crystal	symmetry	system	functional	remark	result
NaCuZrS₃	Cmcm, orthorhombic	Zr antisite on the Cu site	r2SCAN with HSE06 band edges	-	number of unpaired electrons per defect of charge +3 0.00; number of unpaired electrons per defect of charge +2 1; number of unpaired electrons per defect of charge +1 0.00
SrTi₂O₅	C2, monoclinic	(2 0 1̄) face, terminated by half a layer of Sr, with O beneath, from the bulk band edges	r2SCAN	-	ionization potential (IP) 5.15 eV
La₂CuGaSe₅	Cmc2₁, orthorhombic	H in an interstitial position	r2SCAN+rVV10 with HSE06 band edges	-	(+1/−1) defect level above the top of the valence band 1.16 eV; (+1/−1) defect level below the bottom of the conduction band 0.25 eV
CdSiP₂	I4̄2d, tetragonal	neutral P vacancy, P-rich chemical potentials	r2SCAN	-	energy of formation 3.01 eV
Ca0.75Y0.25VO3	Pnma	random alloy	r2SCAN+U	-	volume per atom 10.9 Å³ per atom
zinc-blende ZnTe	F4̄3m, cubic	vacancy-mediated Ti diffusion on the Zn sublattice, neutral	HSE06	-	migration barrier in all three dimensions 1.19 eV; highest saddle-point energy for solute jumps 1.01 eV
SrZr₀.₇₅Hf₀.₂₅O₃	Pnma, orthorhombic	random solid solution	r2SCAN	-	avg. NN spacing (Zr–O) 2.10 Å; avg. NN spacing (Hf–O) 2.09 Å
RbBiSiS₄	P2₁/c, monoclinic	(0 1 0) face, terminated by half a layer of S, with half a layer of S and S beneath, from the bulk band edges	HSE06	-	ionization potential (IP) 6.50 eV
α-quartz SiO₂	P3₂21, trigonal	H in an interstitial position neighboring an O vacancy	PBE0	v_O–H_i(+3) is lower with its parts further apart; v_O–H_i(+3) may not be converged	binding energy (positive if bound) for (V_{O}-Hᵢ)⁺³ from V_{O}⁺² + Hᵢ⁺¹ -1.66 eV
monoclinic ZrO2	P21/c	Ga on Zr's site next to Nb on Zr's site	HSE06	-	total magnetic moment in charge state +1 1 μB; total magnetic moment in charge state 0 0 μB; total magnetic moment in charge state -1 1 μB; total magnetic moment in charge state -2 2 μB
PrCuSb₂	P4/nmm, tetragonal	(1 0 1) face, Sb-terminated, with CuSb beneath	r2SCAN	-	surface energy γ 0.77 J m⁻²
chalcopyrite CuInTe₂	-	(0 0 1) face, terminated by half a layer of Te, with CuIn beneath, from the bulk band edges	r2SCAN+rVV10	-	CBM depth below vacuum 3.98 eV